DFT results

When Sr2PN3 (space group Cmce) is calculated with r²SCAN, the minimum P–N interatomic distance is 1.62 angstrom and the minimum Sr–N interatomic distance is 2.59 angstrom.
When ScSiTe3 (space group P-31m) is calculated with r²SCAN+rVV10, the nearest-neighbour spacing d(Si–Si) is 2.29 angstrom, the minimum Si–Te interatomic distance is 2.51 angstrom and the minimum Sc–Te interatomic distance is 2.96 angstrom.
We ran r²SCAN on K2Li(NH2)3 (space group P4_2/m) and found that its minimum N–H interatomic distance is 1.02 angstrom, its minimum Li–N interatomic distance is 2.07 angstrom and its minimum K–N interatomic distance is 2.81 angstrom.
When colquiriite-type LiCaNiF6 is calculated with r²SCAN+U, the minimum Ni–F interatomic distance is 1.90 angstrom, the minimum Li–F interatomic distance is 2.00 angstrom and the minimum Ca–F interatomic distance is 2.27 angstrom.
When mercurous sulfate (Hg2SO4) (space group P2/c) is calculated with r²SCAN+rVV10, the minimum S–O interatomic distance is 1.46 angstrom and the minimum Hg–O interatomic distance is 2.20 angstrom.
When PbFeO(BO3) (space group Pnma) is calculated with r²SCAN+U, the minimum B–O interatomic distance is 1.38 angstrom, the minimum Fe–O interatomic distance is 1.94 angstrom and the minimum Pb–O interatomic distance is 2.34 angstrom.
When BaFe2P2 (space group I4/mmm) is calculated with r²SCAN, the minimum Fe–P interatomic distance is 2.31 angstrom and the minimum Ba–P interatomic distance is 3.37 angstrom.
We ran r²SCAN+rVV10 on KSn2Cl5 (space group I4/mcm) and found that its minimum Sn–Cl interatomic distance is 2.60 angstrom and its minimum K–Cl interatomic distance is 3.33 angstrom.
When ScInSe2 (space group R-3m) is calculated with r²SCAN+rVV10, the minimum Sc–Se interatomic distance is 2.72 angstrom and the minimum In–Se interatomic distance is 3.20 angstrom.
When AgCuIn2Te2Se2 (space group C2) is calculated with r²SCAN+rVV10, the minimum Cu–Se interatomic distance is 2.43 angstrom, the minimum Cu–Te interatomic distance is 2.57 angstrom, the minimum In–Se interatomic distance is 2.63 angstrom and the minimum Ag–Se interatomic distance is 2.64 angstrom.
We ran r²SCAN+U on spiroffite (Mn2Te3O8) and found that its minimum Te–O interatomic distance is 1.87 angstrom and its minimum Mn–O interatomic distance is 2.09 angstrom.
When chromium antimony trisulfide (CrSbS3) (space group Pnma) is calculated with r²SCAN+rVV10, the minimum Cr–S interatomic distance is 2.37 angstrom and the minimum Sb–S interatomic distance is 2.52 angstrom.
We ran r²SCAN+rVV10 on BaAg2Te2 (space group Pnma) and found that its minimum Ag–Te interatomic distance is 2.79 angstrom and its minimum Ba–Te interatomic distance is 3.46 angstrom.
We ran r²SCAN+rVV10 on Ba3LaInS6 (space group R-3c) and found that its minimum In–S interatomic distance is 2.65 angstrom, its minimum La–S interatomic distance is 2.88 angstrom and its minimum Ba–S interatomic distance is 3.18 angstrom.
We ran r²SCAN on CsZnBP2O8 (space group P-1) and found that its minimum B–O interatomic distance is 1.46 angstrom, its minimum P–O interatomic distance is 1.51 angstrom, its minimum Zn–O interatomic distance is 1.92 angstrom and its minimum Cs–O interatomic distance is 3.13 angstrom.
When S12A7 (Sr12Al14O33) (space group I-4) is calculated with r²SCAN, the minimum Al–O interatomic distance is 1.72 angstrom and the minimum Sr–O interatomic distance is 2.27 angstrom.
When AgCu2TaS4 (space group P-42m) is calculated with r²SCAN, the minimum Ta–S interatomic distance is 2.31 angstrom, the minimum Cu–S interatomic distance is 2.34 angstrom and the minimum Ag–S interatomic distance is 2.58 angstrom.
We ran r²SCAN+rVV10 on HgCd2Te3 (space group Cmc2_1) and found that its minimum Cd–Te interatomic distance is 2.82 angstrom and its minimum Hg–Te interatomic distance is 2.83 angstrom.
When Cs2Au2TiTe4 (space group C222) is calculated with r²SCAN+rVV10, the minimum Ti–Te interatomic distance is 2.65 angstrom, the minimum Au–Te interatomic distance is 2.74 angstrom and the minimum Cs–Te interatomic distance is 3.81 angstrom.
When Ag2HgSnTe2Se2 (space group C2) is calculated with r²SCAN+rVV10, the minimum Sn–Se interatomic distance is 2.56 angstrom, the minimum Ag–Se interatomic distance is 2.60 angstrom, the minimum Ag–Te interatomic distance is 2.75 angstrom and the minimum Hg–Se interatomic distance is 2.76 angstrom.
We ran r²SCAN on NaCrSe2 (space group R-3m) and found that its minimum Cr–Se interatomic distance is 2.57 angstrom and its minimum Na–Se interatomic distance is 2.96 angstrom.
When BiTeO4 (space group Cc) is calculated with r²SCAN, the minimum Te–O interatomic distance is 1.89 angstrom and the minimum Bi–O interatomic distance is 2.19 angstrom.
We ran r²SCAN on Pb3ZrF10 (space group Cmcm) and found that its minimum Zr–F interatomic distance is 2.05 angstrom and its minimum Pb–F interatomic distance is 2.52 angstrom.
When Nb3Te2 (space group I4/mmm) is calculated with r²SCAN+rVV10, the minimum Nb–Te interatomic distance is 2.88 angstrom and the nearest-neighbour spacing d(Nb–Nb) is 2.90 angstrom.
We ran r²SCAN+rVV10 on 1T-rhodium ditelluride (space group P-3m1) and found that its minimum Rh–Te interatomic distance is 2.65 angstrom.
When ordered Hg0.8Cd0.2Te0.2Se0.8 (space group I-4m2) is calculated with r²SCAN+rVV10, the minimum Cd–Se interatomic distance is 2.65 angstrom, the minimum Hg–Se interatomic distance is 2.67 angstrom and the minimum Hg–Te interatomic distance is 2.80 angstrom.
We ran r²SCAN on Na2Ba6Nb2O9(PO4)2 (space group P-3m1) and found that its minimum P–O interatomic distance is 1.53 angstrom, its minimum Nb–O interatomic distance is 1.90 angstrom, its minimum Na–O interatomic distance is 2.24 angstrom and its minimum Ba–O interatomic distance is 2.64 angstrom.
We ran r²SCAN on YbAg2Si2 (space group I4/mmm) and found that its nearest-neighbour spacing d(Si–Si) is 2.27 angstrom, its minimum Ag–Si interatomic distance is 2.58 angstrom and its minimum Yb–Si interatomic distance is 3.16 angstrom.
When strontium nickelate (SrNiO3) (space group P6_3mc) is calculated with r²SCAN+U, the minimum Ni–O interatomic distance is 1.86 angstrom and the minimum Sr–O interatomic distance is 2.68 angstrom.
We ran r²SCAN on Ba3Cu2O5 (space group Immm) and found that its minimum Cu–O interatomic distance is 1.93 angstrom and its minimum Ba–O interatomic distance is 2.67 angstrom.
When MgCrO4 (space group C2/m) is calculated with r²SCAN, the minimum Cr–O interatomic distance is 1.61 angstrom and the minimum Mg–O interatomic distance is 2.02 angstrom.
We ran r²SCAN on CuSnIrS4 (space group Imma) and found that its minimum Cu–S interatomic distance is 2.30 angstrom, its minimum Ir–S interatomic distance is 2.38 angstrom and its minimum Sn–S interatomic distance is 2.54 angstrom.